Crystal & Symmetry & Case & Method & Result \\
\hline
Pb4SnS2Se3 & R-3m & - & PBE0 & computed energy gap 1.07 eV \\
C$_{12}$H$_4$F$_4$Cl$_2$Se$_2$ & P$\bar{1}$ & - & HSE06+D3 & largest C–ligand distance in the first coordination shell 1.393 angstrom \\
PtSbSe & P2$_1$3 & - & PBEsol & near-Fermi-level density of states (DOS, window half-width ≈ 0.4 eV) 0.431 states/eV per atom; Hill shear modulus 42.80 GPa; Young's modulus E in the Hill approximation 114.2 GPa; elastic tensor component C$_{11}$ 186.4 GPa; elastic tensor component C$_{12}$ 79.42 GPa; elastic tensor component C$_{44}$ 36.86 GPa \\
MgY$_2$Zn$_2$Cd$_2$ & P$\bar{1}$ & ordered, space group P$\bar{1}$, 29% unlike pairs & HSE06 & computed energy gap 0.00 eV \\
ZrNbSnS$_6$ & Cm & - & rev-vdW-DF2 & near-Fermi-level density of states (DOS, window half-width ≈ 0.2 eV) 0.303 states/eV per atom \\
PbZrSe$_3$ & Amm2 & - & r²SCAN & cell volume per atom 29.9 Å^3/atom \\
LiZr$_3$O$_6$ & Cm & - & PBEsol & cell volume per atom 12.4 Å^3/atom \\
Na$_3$LuCl$_6$ & R$\bar{3}$ & - & LDA & computed energy gap 5.27 eV \\
Pt$_2$Co$_7$Ni & P3m1 & 20 GPa & PBEsol & computed energy gap 0.00 eV \\
Zn4TeSSe2 & Pm & Pm order with 46% unlike pairs & r²SCAN & cell volume per atom 23.3 Å^3/atom \\
ZnHgTe2 & P21/m & - & SCAN+rVV10 & formation energy from the elements -0.21 eV atom⁻¹ \\
Ga$_4$PAsSb$_2$ & I$\bar{4}$2m & at the lattice parameters of In$_4$PAsSb$_2$ & HSE06 & computed energy gap 0.00 eV \\